{"compound": "ZnInGaO4", "space_group": "R3m", "system": "Pt on Ga's site, ordered model, charge -1, Pt relaxed off the site, no free-carrier scattering, 1e20 defects/cm³", "method": "HSE06 (partly with r2SCAN force constants) + T-matrix and Boltzmann transport", "remark": "the same calculation in r2SCAN missed its lab check on dopants that give free carriers; the defect's scattering is probably a little low; the real, disordered material conducts heat much less well", "⟨τph-def⁻¹⟩ at 0.5 THz (IFC perturbation only) [ns⁻¹]": 0.023, "⟨τph-def⁻¹⟩ at 1 THz (IFC perturbation only) [ns⁻¹]": 0.40, "⟨τph-def⁻¹⟩ at 1.5 THz (IFC perturbation only) [ns⁻¹]": 2.3, "⟨τph-def⁻¹⟩ at 2 THz (IFC perturbation only) [ns⁻¹]": 9.1, "⟨τph-def⁻¹⟩ at 3 THz (IFC perturbation only) [ns⁻¹]": 50, "⟨τph-def⁻¹⟩ at 4 THz (IFC perturbation only) [ns⁻¹]": 50}
{"compound": "α-Ga2O3", "space_group": "R-3c", "system": "S(O) defect, charge state 0, 1×10²⁰ defects per cm³", "method": "r2SCAN + T-matrix and Boltzmann transport", "remark": "this method missed its lab check", "⟨τph-def⁻¹⟩ at 1.5 THz (IFC perturbation only) [ns⁻¹]": 1.1, "⟨τph-def⁻¹⟩ at 2 THz (IFC perturbation only) [ns⁻¹]": 4.2, "⟨τph-def⁻¹⟩ at 3 THz (IFC perturbation only) [ns⁻¹]": 75, "⟨τph-def⁻¹⟩ at 4 THz (IFC perturbation only) [ns⁻¹]": 89, "⟨τph-def⁻¹⟩ at 6 THz (IFC perturbation only) [ns⁻¹]": 76, "⟨τph-def⁻¹⟩ at 8 THz (IFC perturbation only) [ns⁻¹]": 120}